HISS run on interstitial O in the near-interface region of the Al2O3/As-terminated In0.5Ga0.5As(001) system, 3.1 Å into the In0.5Ga0.5As from interface 1, the upper As-terminated (001) face of In0.5Ga0.5As against Al2O3, bonded to 1 As + 1 Ga at charge 0, bonded to 1 Al + 1 Ga at charge -2 (remark: one site in one model; a metastable level in HSE06; not converged with the cell's size; its depth differs with its charge; the same calculation in HSE06 missed its lab check) finished: thermodynamic charge-state transition energy (-1/-2) from the valence band top of In0.5Ga0.5As = 0.75 eV